crystal & space group & case & method & remark & result \\
\hline
WReTe4 & P21/m, no. 11 & - & PET-OMAD-S (machine-learned potential) & doubtful: it includes the strain energy of another functional's geometry & formation energy -0.01 eV/atom \\
Mg5Zn2O7 & C2/m, no. 12 & -1.5% biaxial strain in the (100) plane & rigid-ion Morse (force field) & - & strain-induced change in total energy 4.850 meV atom⁻¹; average in-plane stress (tensile positive) -5.642 GPa \\
In2GaAlP4 & P1 & Cm order with 54% unlike pairs & GFN1-xTB (tight binding) & - & configurational energy relative to the ordered Cm structure containing 46% unlike pairs -5.456 meV atom⁻¹ \\
BeY3PS4 & P-43m & -4.5% biaxial strain in the (001) plane & PET-MAD-S 1.6 (machine-learned potential) & - & strain-induced change in total energy 26.47 meV atom⁻¹; average in-plane stress (tensile positive) -4.257 GPa \\
GeSi4C5 & I-4, no. 82 & - & DFT (PBEsol) & - & theoretical density 3.799 g/cm³; mean distance to the closest neighbouring atom 1.898 angstrom; a 6.970 angstrom; c lattice constant 4.410 angstrom; average distance from the Ge site to its 4 nearest neighbors 1.980 angstrom \\
MgHfSi2O7 & C2 & +1.5% uniaxial strain along [010] & DFT (PBE) & doubtful & harmonic average of the effective mass of holes over crystal directions 2.648 m₀ \\
CaMg2Sb2 & P-3m1, no. 164 & -1.2% uniaxial strain along [1-100] & MACE-MPA-0+D3(BJ) (machine-learned potential) & - & strain-induced change in total energy 0.799 meV atom⁻¹; uniaxial stress (tension positive) -0.775 GPa \\
Hg2GaAlO4 & P-3m1, no. 164 & - & MACE-MPA-0 (machine-learned potential) & - & volume per atom 13.2 Å³/atom \\
Ca2Cr2O5 & Pbam, no. 55 & -1% biaxial strain in the (001) plane & r2SCAN meta-GGA & not the ground state & highest spin moment of any atom 2.283 Bohr magnetons; strain-induced change in total energy 1.561 meV atom⁻¹; average in-plane stress (tensile positive) -2.210 GPa \\
CdZnSn2O6 & R3, no. 146 & +1.12% shear strain between [1-100] and [0001] & DFT (PBEsol) & - & mean distance to the closest neighbouring atom 2.059 angstrom; distance from zinc to the closest atom in its first coordination shell 2.046 angstrom; maximum distance from Zn to its first-shell neighbors 2.316 angstrom \\
In3GaSe4 & Cmmm, no. 65 & - & DFT (PBEsol) & - & electronic density of states near the Fermi level (within about 0.2 eV) 0.388 states/eV per atom; isotropic shear modulus μ (Hill approximation) 18.11 GPa; E_Hill 48.77 GPa; Poisson's ratio (Hill) 0.347; longitudinal sound velocity v_l (polycrystalline) 3.464 km s⁻¹; transverse wave speed c_T in a polycrystalline solid 1.678 km s⁻¹ \\
ZrPt2NiSi4 & Pm, no. 6 & - & DFT (PBEsol) & without LO-TO splitting & highest phonon wavenumber at q = 0 (without LO–TO splitting) 409 cm-1 \\